DFT results

Mg<sub>2</sub>Ag<sub>2</sub>Sr<sub>3</sub>P<sub>4</sub> [P-3m1], (10-10) biaxial strain, ε = -1%
functional: PET-OMAD-S (machine-learned potential)
atomic volume: 22.3 Å³ per atom

AlCaAsO [P6<sub>3</sub>mc]
functional: SOGGA11
atomic volume: 19.4 Å³ per atom

Mg2TiGa [P4/mmm]
functional: vdW-DF3-opt2
atomic volume: 17.7 Å³ per atom

GaYP<sub>2</sub> [P-4m2]
functional: PET-MAD-S 1.6 (machine-learned potential)
atomic volume: 25.5 Å³ per atom